Simulation summary

| crystal | space group | system | functional | remark | result |
|---|---|---|---|---|---|
| Zn in place of one Cu atom in the top plane of the Cu(111) surface | - | - | RPBE on rescaled rev-vdW-DF2 geometries | the same calculation in rev-vdW-DF2 missed its lab check on pure metals | Zn_Cu defect formation energy with chemical potentials from solid Zn and solid Cu -0.41 eV; segregation energy E_seg with respect to the same type of site at a depth of 4.1 Å (negative if this site is favoured) -0.20 eV |
| bare W(110) | - | HfCl4 adsorbed on a full inhibitor layer of benzenethiol (bound by PhSH → C6H5* + S* + ½ H2; 2.0 per nm²), 1.48 nm² cell | optB88-vdW//r2SCAN+rVV10 | not checked against measurements | molecular adsorption energy, E(surface + molecule) − E(surface) − E(molecule) -1.23 eV |
| hexagonal TiB2 | P6/mmm | interstitial Al atom (Al_i) | optB86b-vdW on r2SCAN geometries | not checked against measurements; may not be converged with the cell's size; it pushes an atom of B off its site | Al defect formation energy (reference: elemental bulk Al) 9.25 eV |
| clean (001) face of TiSi2 in the C54 structure | - | surface Ti atom (bonded to 8 Si, and to O of the adsorbate; 0.1 Å above the adsorbate-free surface's top heavy atom; one of 2 alike) beside intact adsorbed MoO2Cl2, adsorbed at an areal density of 0.64/nm² | RPBE ΔSCF on r2SCAN+rVV10 geometries | its lab check passed, but had no case like this; the thin slab distorts; the surface is metastable, as it has a lower form; partly dissociated, with a bond stretched by over 18%; at best metastable, as a reacted form is lower | binding energy offset of the titanium 2p3/2 photoemission peak from the substrate's own peak 0.76 eV |
| a-InGaZnO4 cooled at a rate of 270 × 10¹² K/s | - | In atom (bonded to 5 O at 2.08 to 2.20 Å), pristine, quenched model 8 | r2SCAN with semicore states | such values missed their lab check, which had only other elements; a learned potential made the glass | nuclear quadrupole interaction constant C_Q(¹¹⁵In) 287 MHz |
| unsupported (101) nanosheet comprising 6 cationic layers of t-HfO2 (P42/nmc) | - | indexed on a 3.6 × 3.6 × 5.2 Å cell, bare, doped with 1 Nb for Hf and 1 N for O per 45 Å² cell, dopants in the second cation layer | one-shot HSE06 on r2SCAN+rVV10 orbitals and geometries | the same calculation in r2SCAN+rVV10 missed its lab check; the doped film is only metastable; the doped film is only metastable with the dopants in the middle | segregation energy from the film's middle (negative if favorable) -0.185 eV per Nb |
| AlN | - | Ru dopant on an Al site (Ru_Al), overall spin moment 1 μB when the defect charge is 0, 2 μB when it is -1 | DD-r2SCAN | the spin is unsure; such values missed their lab check | Franck–Condon relaxation energy in charge state 0 after a vertical transition from charge state -1 0.73 eV; Huang-Rhys parameter for charge state 0, from the relaxed geometry of charge state -1 9.1; ħΩ (charge 0, 0/-1 configuration coordinate) 72 meV; Franck–Condon relaxation energy in charge state -1 after a vertical transition from charge state 0 0.75 eV; Huang-Rhys parameter for charge state -1, from the relaxed geometry of charge state 0 9.6; ħΩ (charge -1, 0/-1 configuration coordinate) 70 meV |
| gas-phase ligand exchange SiH3N(CH3)2 + Al(CH3)3 → SiH3CH3 + Al(N(CH3)2)(CH3)2 | - | - | ωB97X-D3(BJ) | - | d(Si-N) for the reacting bond of reactant 1 1.72 Å; Mayer bond order (MBO) of the reactive Si–N bond in the first reactant 1.11; Si partial charge in the first reactant (Hirshfeld scheme) 0.34 e; r(Al-C) for the reacting bond of reactant 2 1.96 Å; Al–C Mayer bond order in the second reactant (reacting bond) 1.05; Hirshfeld charge of the aluminum atom in the second reactant 0.59 e |
| Ga vacancy near the interface of Al2O3 on GaN(0001) | - | 6.1 Å into the GaN from interface 1 (Ga-face (0001) GaN against Al2O3), site bonded to 4 N | TASK | one site in one model; shallow levels aren't counted; the defect moves or rebonds away from this site | stable charge state at the VBM of GaN 3 e; stable charge state for the Fermi level at the GaN conduction band minimum -3 e |
| CsCl-type LiAg | Pm-3m | - | r²SCAN | not checked against measurements | resistivity–mean free path product, constant-λ approximation 9.72 ×10⁻¹⁶ Ω m² |
| 4H-SiC | - | interstitial H atom next to an O dopant on a C site (H_i–O_C), 4H polytype, charge -1, C1 symmetry, local vibrational mode: the 3rd highest of 4, a bend or wag of H across its bonds to Si and Si | RPBE at r2SCAN's lattice | - | wave number within the harmonic approximation 1199 1/cm |
| amorphous SiO2 with free OH (rearranged, 5.5 HF adsorbed per nm²) | - | removal of one surface atom as H2O(g), surface area of 1.45 nm² per cell | RPBE//r2SCAN+rVV10 | not checked against measurements; a rebuilt layer, which a real surface needn't reach; an upper bound; one patch of a glass that a learned potential made | removal energy of the most easily removed site found, with surface species providing any ligands -0.11 eV |
| hydroxylated α-Al2O3(0001), with 15.3 bridging OH per nm² | - | reaction O-H* + SiCl4 → O-SiCl3* + HCl (first ligand exchange), 1.37 nm² cell | transition-state theory on HSE06-D3(BJ)//r2SCAN+rVV10 | r2SCAN+rVV10 missed its lab check on barriers | log10 of the reaction rate per free site in s⁻¹ from the gas at 1 Torr and 100 °C -2.2; log10 of the reaction rate per free site in s⁻¹ from the gas at 1 Torr and 200 °C -1.4; log10 of the reaction rate per free site in s⁻¹ from the gas at 1 Torr and 300 °C -0.9; log10 of the reaction rate per free site in s⁻¹ from the gas at 1 Torr and 400 °C -0.5; log10 of the rate constant in s⁻¹ from the adsorbed state at 100 °C 1.7; log10 of the rate constant in s⁻¹ from the adsorbed state at 200 °C 3.8 |
| unsupported (100) nanosheet comprising 8 cationic layers of t-HfO2 (P42/nmc) | - | top and bottom surfaces each with 3 HF added per 37 Å², Miller indices of the 3.6 × 3.6 × 5.2 Å cell | r2SCAN+rVV10 | not checked against measurements; it may have no barrier to the lower form; only metastable | surface stress f along the 5.16 Å cell axis (f > 0 for tension) -0.60 N/m; surface stress σ_s perpendicular to the 5.16 Å cell vector (negative if compressive) -2.58 N/m; absolute value of the shear surface stress τ_xy with x parallel to the 5.16 Å lattice vector 0.93 N/m |
| pristine RuAl(110) | - | surface Al atom (bonded to 6 Ru and 4 Al, and to C of the adsorbate; level with the adsorbate-free surface's top heavy atom) beside intact adsorbed CH2, adsorbed at an areal density of 1.00/nm² | r2SCAN ΔSCF on r2SCAN+rVV10 geometries | its lab check passed, but had no case like this | binding energy offset of the aluminum 2p3/2 photoemission peak from the substrate's own peak 0.61 eV; initial-state term of ΔE_B(Al 2p3/2) relative to the substrate line 0.73 eV; final-state component of the Al 2p3/2 CLS (referenced to the substrate line) -0.12 eV |
| wz-AlN with a cation-site Lu concentration of 8.33% | - | (0001) epitaxial film, biaxial strain of +3%, alloy modelled by one Al44Lu4N48 SQS, spatially uniform P reversal passing through hexagonal BN-like layers | r²SCAN | not checked against measurements | switching barrier E_b 204.1 meV per formula unit; ΔE between final and initial polarization states, E_final − E_initial, with dopants kept on their original sites 0.3 meV per formula unit; spontaneous polarization P_s (half the switched charge along c) 113.1 μC/cm2 |
| subsurface interstitial O under the Si-terminated IrSi(011) surface | - | axes b < a < c, the most weakly bound atom of an adsorbed layer of 5.1 O atoms/nm² (4 per cell), with the others left on the surface, most stable site 2.15 to 4.3 Å deep | rev-vdW-DF2 | this method missed its lab check on pure metals; the layer reconstructs the surface, and other reconstructions may be lower; a whole plane shifted sideways, so it may depend on the slab's size; metastable, as a structure with another adatom moved lies lower; reference state: metastable, as a structure with a displaced host atom lies lower | ΔE relative to on-surface O 1.81 eV |
| amorphous SiCN:H dielectric whose H atomic fraction is 39% (represented by Si36N22C28H54) | - | reaction Si-N + H2O → Si-OH + H-N of one molecule with one Si-N bond, at one 1.79 Å bond picked for a low product, with the attacked Si bonded to 4 N, and the leaving N to 3 Si at angles of 112° and 127° to the bond, in the product | r2SCAN+rVV10 | the glass is a bond-switching model | Bader charge on the attacked Si atom 3.15 e; net Bader charge on the departing N -2.05 e; Bader charge of the molecule-derived O -1.44 e; net Bader charge on the transferring H 0.48 e |
| the gas-phase dissociative electron attachment e⁻ + Ir(C2H4)2 → Ir(C2H4)⁻ + C2H4 | - | - | ωB97M-V//ωB97X-D3(BJ) | not checked against measurements; unsure, as CCSD(T) disagrees; a ground state's spin is unsure; spin-contaminated | reaction threshold energy from thermochemistry at 0 K 1.75 eV |
| hydroxylated m-ZrO2(-111), bridging OH coverage 4.5 nm⁻² | - | reaction SiMe2(NMe2)2 → SiMe2(NMe2)* + NMe2* (SiMe2(NMe2)2 = bis(dimethylamino)dimethylsilane), A = 1.33 nm² per cell | rev-vdW-DF2//r2SCAN+rVV10 | r2SCAN+rVV10 missed its lab check on barriers; a lower path may exist; includes a rearrangement of the surface | activation energy E_a referenced to the adsorbed state 1.68 eV |
| gas-phase reaction GaCl2(dmae) → GaCl2 + dmae | - | dmae: 2-dimethylaminoethoxo | ωB97M(2)//PBE0-D3(BJ) | not checked against measurements | bond dissociation enthalpy (BDE) at 298 K 481.1 kJ/mol |
| MoOCl4* → MoOCl3* + Cl* on the Si-terminated Mo5Si3(110) surface | - | - | optB88-vdW//rev-vdW-DF2 | the same calculation in rev-vdW-DF2 missed its lab check; it probably has a faster way to split | forward activation barrier from the adsorbed reactant 0.08 eV; apparent activation barrier, referenced to the gas-phase reactant -3.31 eV |
| bixbyite In2O3 | Ia-3 | O self-interstitial next to an interstitial H atom (O_i–H_i), charge -1, atom: O with 1 H at 0.97 Å, 3 In at 2.19 to 2.20 Å and 3 O at 2.43 to 2.44 Å, part of the defect | r2SCAN ΔSCF | such values missed their lab check | O 1s XPS chemical shift relative to the defect-free host 0.61 eV; initial-state contribution to the O 1s core-level shift relative to the perfect crystal -0.29 eV; ΔE_B(O 1s) due to final-state effects (vs. the pristine host) 0.90 eV |
| the gas-phase dissociation TiF2(NMe2)⁺ → TiF(NMe2) + F⁺ | - | - | ωB97M-V//ωB97X-D3(BJ) | not checked against measurements | D(0 K) 16.37 eV |
| alpha-PbO2-type polymorph of TiO2 with 1 zinc and 2 antimony co-substituted for titanium in every 8 formula units | - | lowest-energy configuration found, zero stress, space group C2 | r2SCAN+rVV10 | not checked against measurements; the α-PbO2-type cell's phonons weren't tested | lattice constant along the shortest axis 4.576 Å; intermediate unit-cell dimension 4.965 Å; maximum cell edge length, max(a, b, c) 5.569 Å; cell volume per formula unit 31.63 Å^3; largest deviation of an atom from its ideal position 0.15 Å |
| tetragonal MoSi2 | I4/mmm | Ti dopant on a Si site (Ti_Si) | RPBE on r2SCAN geometries | not checked against measurements; may not be converged with the cell's size | dissolution energy of Ti with elemental bulk Ti and Si as reference states 0.89 eV |
| reaction Ru(CH3NC(CH3)NCH2)(Me-amd)(CO)2* → Ru(Me-amd)(CO)2* + CH3NC(CH3)NCH2* on Ru(10-11) | - | Me-amd: N,N'-dimethylacetamidinate | harmonic transition-state theory on optB88-vdW//rev-vdW-DF2 | the same calculation in rev-vdW-DF2 missed its lab check on barriers | log10 of the rate constant of the forward reaction in s⁻¹ at 200 °C 13.0; log10 of the rate constant of the forward reaction in s⁻¹ at 300 °C 13.1; log10 of the rate constant of the forward reaction in s⁻¹ at 400 °C 13.1; lg(k_rev/s⁻¹) at 300 °C, site-normalised, unit coverages 2.0 |
| dissociative electron attachment to gas-phase SiHBrI yielding Br⁻ and SiHI | - | - | r2SCAN-D4//ωB97X-D3(BJ) | not checked against measurements | reaction threshold energy from thermochemistry at 0 K -0.36 eV |
| cubic Ta | Im-3m | freestanding 0.67 nm thick membrane with (111) surface orientation, made, 7-layer slab at 300 K, current in the [1-21] direction | RPBE on rescaled r2SCAN geometries | not checked against measurements; functionals differ widely on its moments | conductance per unit width in the ballistic limit (Fermi energy shifted by -0.2 eV) 6.01 G₀/nm; conductance per unit width in the ballistic limit (Fermi energy shifted by -0.1 eV) 6.39 G₀/nm; conductance per unit width in the ballistic limit (Fermi energy shifted by +0.1 eV) 6.33 G₀/nm; conductance per unit width in the ballistic limit (Fermi energy shifted by +0.2 eV) 4.94 G₀/nm |
| one hafnium atom incorporated on the cobalt sublattice of CoSi2 at 0.7 Å below the silicon-terminated (111) face | - | - | RPBE on rescaled rev-vdW-DF2 geometries | the same calculation in rev-vdW-DF2 missed its lab check on pure metals; the thin clean slab is slightly more stable with its upper planes slid; reference state: a host atom moved far off its site | segregation energy E_seg with respect to the same type of site at a depth of 3.8 Å (negative if this site is favoured) -0.88 eV |
| the reaction CpH* → (Cp)* + H* on Sc/Si-terminated ScSi(010) (axes c < a < b) | - | - | harmonic transition-state theory on rev-vdW-DF2 | this method missed its lab check on barriers | log10 of the rate constant of the forward reaction in s⁻¹ at 200 °C 11.2; log10 of the rate constant of the forward reaction in s⁻¹ at 300 °C 11.5; log10 of the rate constant of the forward reaction in s⁻¹ at 400 °C 11.7; lg(k_rev/s⁻¹) at 300 °C, site-normalised, unit coverages 2.3; log₁₀ of the surface reaction probability per collision from the gas phase at 300 °C 0.0 |
| amorphous oxide with a metal composition of In:Ga:Zn = 1:3:6 | - | O atom (bonded to 4 Zn; 3.29 Å from the defect) at an O vacancy (charge 0; the missing O was bonded to 1 In, 1 Ga and 2 Zn; nearest metals Ga at 1.7 Å, Zn at 1.7 Å, Zn at 1.9 Å, In at 2.8 Å and Ga at 3.5 Å) | LAK on r2SCAN geometries | such values missed their lab check; a learned potential made the glass | nuclear quadrupole coupling constant C_Q of ¹⁷O 1.57 MHz |